{"compound": "Zr2Ru3PdSi3", "space_group": "#38", "system": "neutral Ru-site vacancy (site 2 of 2), 36-atom cell, chemical potentials of the pure elements", "method": "HSE06", "remark": "doubtful: it includes the strain energy of another functional's geometry", "ΔE_f [eV]": 1.79}
{"compound": "Nb3MoS7Se", "space_group": "#160", "system": "neutral Nb-site vacancy (site 3 of 3), 36-atom cell, chemical potentials of the pure elements", "method": "HSE06", "remark": "doubtful: it includes the strain energy of another functional's geometry", "ΔE_f [eV]": 6.40}
{"compound": "La2CuAl3", "space_group": "#194", "system": "neutral Cu-site vacancy, 36-atom cell, chemical potentials of the pure elements", "method": "SG4", "remark": "doubtful: it includes the strain energy of another functional's geometry", "ΔE_f [eV]": 1.70}
{"compound": "ScHfRhZn", "space_group": "F-43m", "system": "neutral Rh vacancy, 32-atom cell, from the pure elements", "method": "r2SCAN-L", "remark": "doubtful: it includes the strain energy of another functional's geometry", "ΔE_f [eV]": 2.85}
{"compound": "VTe2H", "space_group": "R3m", "system": "neutral H vacancy, 28-atom cell, from the pure elements", "method": "LDA", "remark": "doubtful: it includes the strain energy of another functional's geometry", "ΔE_f [eV]": 0.40}
{"compound": "CaAgF3", "space_group": "#161", "system": "neutral Cu interstitial, 30-atom cell, chemical potentials of the pure elements", "method": "SG4", "remark": "doubtful: it includes the strain energy of another functional's geometry", "ΔE_f [eV]": 2.51}
{"compound": "Sc4O5", "space_group": "#87", "system": "neutral H interstitial, supercell of 36 atoms, under scandium-rich conditions", "method": "PBEsol", "ΔE_f [eV]": 1.00}
{"compound": "TiAg3Zn12", "space_group": "#123", "system": "neutral Ag-site vacancy (site 2 of 2), 32-atom cell, chemical potentials of the pure elements", "method": "r2SCAN+SOC", "remark": "doubtful: it includes the strain energy of another functional's geometry", "ΔE_f [eV]": 0.70}
{"compound": "RuRh4", "space_group": "#12", "system": "neutral Rh-site vacancy, supercell of 30 atoms, under rhodium-rich conditions", "method": "MACE-MPA-0 (machine-learned potential)", "ΔE_f [eV]": 1.98}
{"compound": "YAuSi", "space_group": "#157", "system": "neutral Si-site vacancy (next to 6 Au and 3 Y), 27-atom cell, chemical potentials of the pure elements", "method": "PBEsol", "ΔE_f [eV]": 0.94}
{"compound": "NaBa4CuC2O10", "space_group": "#121", "system": "neutral O-site vacancy (site 1 of 3), 36-atom cell, chemical potentials of the pure elements", "method": "MACE-MPA-0 (machine-learned potential)", "ΔE_f [eV]": 4.51}
{"compound": "Pt12AgZn3", "space_group": "#123", "system": "neutral antisite Ag on the Pt sublattice (site 3 of 5), 32-atom cell, chemical potentials of the pure elements", "method": "SevenNet-l3i5 (machine-learned potential)", "ΔE_f [eV]": 0.25}